zinc-blende gallium arsenide (space group F-43m, cubic) by PET-OMAD-S (machine-learned potential) → K0 64 GPa [experimental value: bulk modulus 76.9 GPa]
monoclinic BiSbSeTe2 (space group Pm, monoclinic) by SevenNet-l3i5+D3(BJ) (machine-learned potential) → K0 37 GPa
cubic ordered Mo0.75W0.25O3 (space group Im-3m, cubic) by CHGNet 0.3.0 (machine-learned potential) → K0 192 GPa
monoclinic Sc4InAl2GaN8 (space group P2/m, monoclinic) by GGA-PBEsol → K0 212 GPa
orthorhombic Ti2Mo5 (space group Fmmm, orthorhombic) by MACE-MPA-0 (machine-learned potential) → K0 225 GPa
triclinic Hg2Mg5ZnS4Te4 (space group P1, triclinic) by MACE-MPA-0+D3(BJ) (machine-learned potential) → K0 40 GPa
orthorhombic RuCo3Ni2 (space group Pmmm, orthorhombic) by GGA-PBEsol → K0 243 GPa
diamond-cubic germanium (space group Fd-3m, cubic) by revPBE → K0 57 GPa [experimental value: bulk modulus 77 GPa (diamond structure, single crystal)]